Calculations on a neutral Ca-on-Y antisite in CaYIr2Ga (C2, #5) (35-atom cell, from the pure elements) with r2SCAN yield a ΔEf of 0.78 eV.

With PBEsol, we obtain for a neutral P-on-Ru antisite in SrRu2SiP (I4mm, #107) (25-atom cell, from the pure elements) a ΔEf of 2.23 eV.

Calculations on a neutral Si vacancy (site 4 of 11) in Ge4Si11C (Cm, #8) (32-atom cell, from the pure elements) with LDA (remark: doubtful: it includes the strain energy of another functional's geometry) yield a ΔEf of 2.62 eV.

Calculations on a neutral Si-on-Pd antisite in ZrPdSi (Pnma, #62) (24-atom cell, from the pure elements) with LDA (remark: doubtful: it includes the strain energy of another functional's geometry) yield a ΔEf of 1.55 eV.

With AM05, we obtain for a neutral Sn-on-Bi antisite in In9SnBi2 (P4/mmm, #123) (24-atom cell, from the pure elements) (remark: doubtful: it includes the strain energy of another functional's geometry) a ΔEf of 0.13 eV.

With PBEsol, we obtain for a neutral C-on-Si antisite (site 5 of 12) in Si6C (R3m, #160) (42-atom cell, Si-rich) a ΔEf of -1.70 eV.

Calculations on a neutral Ca-on-Mg antisite (4-fold site) in CaMg2Al2N4 (Cm, #8) (27-atom cell, from the pure elements) with MACE-MPA-0 (machine-learned potential) yield a ΔEf of 0.80 eV.

With HSE06, we obtain for a neutral Pd vacancy in YPdAs (P31m) (27-atom cell, from the pure elements) (remark: doubtful: it includes the strain energy of another functional's geometry) a ΔEf of 1.51 eV.

Calculations on a neutral Au vacancy in Sr2AuSb (Fm-3m, #225) (32-atom cell, from the pure elements) with r2SCAN+D4 yield a ΔEf of 1.15 eV.

With HSE06, we obtain for a neutral Sn interstitial in NiGaSn (F-43m, #216) (24-atom cell, from the pure elements) (remark: doubtful: it includes the strain energy of another functional's geometry) a ΔEf of 3.08 eV.

Calculations on neutral H at an interstitial site in GaAl6As6Sb (Cm, #8) (42-atom cell, from the pure elements) with HSE06 (remark: doubtful: it includes the strain energy of another functional's geometry) yield a ΔEf of 2.05 eV.

Calculations on a neutral Ge vacancy (site 2 of 11) in SnGe11 (Pm) (24-atom cell, Sn-rich) with PBEsol (remark: doubtful: a label or description may not fit the structure that was computed) yield a ΔEf of 1.49 eV.

With HSE06, we obtain for a neutral Si-on-Ni antisite in Hf4NiSi (P4/mcc, #124) (24-atom cell, from the pure elements) (remark: doubtful: it includes the strain energy of another functional's geometry) a ΔEf of -1.47 eV.

Calculations on a neutral As vacancy (next to 3 Al and 1 Ga) in Ga3Al3N4As2 (P3m1) (36-atom cell, from the pure elements) with SCAN+rVV10 (remark: doubtful: it includes the strain energy of another functional's geometry) yield a ΔEf of -0.70 eV.

Calculations on a neutral Zn-on-Mg antisite in Mg2Cu3Zn (P6_3/mmc, #194) (36-atom cell, from the pure elements) with HSE06 (remark: doubtful: it includes the strain energy of another functional's geometry) yield a ΔEf of 0.25 eV.

Calculations on a neutral N vacancy in NbCrN (P4/nmm) (24-atom cell, from the pure elements) with AM05 (remark: doubtful: it includes the strain energy of another functional's geometry) yield a ΔEf of 3.15 eV.